Computed values

dehydrated a-SiO2 (strained, exposed Si sites, 1.4 free OH nm⁻²), O atom (bonded to C and Si, and to Si of the surface) of intact adsorbed Si(OEt)4, surface coverage 0.69 nm⁻² / PBEsol ΔSCF on r2SCAN+rVV10 geometries (remark: not checked against measurements; one small patch, and a learned potential made the glass; the surface is metastable, as it has a lower form; at best metastable, as a reacted form is lower) / O 1s core-level shift relative to O bonded to C and Si in gas-phase TEOS: 2.20 eV
low-density a-InGaZnO4 model with ρ = 4.75 g·cm⁻³, Zn atom (bonded to 3 O; to 5 O without the defect; 2.56 Å from the defect) at an O vacancy holding two H (charge 0; as two H on metals; the missing O was bonded to 2 In, 1 Ga and 1 Zn; nearest metals In at 2.0 Å, Ga at 2.3 Å, Zn at 2.6 Å, In at 2.6 Å and Zn at 3.5 Å) / LAK on r2SCAN geometries (remark: such values missed their lab check; a learned potential made the glass; includes a lasting rearrangement of the glass) / ⁶⁷Zn quadrupole coupling constant (C_Q): -44.4 MHz
amorphous In-Ga oxide (In:Ga = 2:1), In atom (bonded to 5 O; to 6 O without the defect; 2.78 Å from the defect) at interstitial H (charge +1; as a hydroxyl; nearest metals In at 2.5 Å, In at 2.6 Å, In at 2.8 Å, Ga at 2.9 Å and In at 3.0 Å) / HSE06 on r2SCAN geometries (remark: such values missed their lab check, which had only other elements; a learned potential made the glass; includes a lasting rearrangement of the glass) / C_Q (e²qQ/h) of ¹¹⁵In: 247 MHz
hexagonal La2O3 (P-3m1), Ni on La's site, charge 0, spin 3/2, about C3v symmetry / PBEsol on HSE06 geometries / total lanthanum spin population: 0.05 electrons / total nickel spin population: 1.83 electrons / total oxygen spin population: 1.12 electrons